Simulation summary

- TeSe in P3221, No. 154: r2SCAN meta-GGA electronic permittivity by r2SCAN 15.52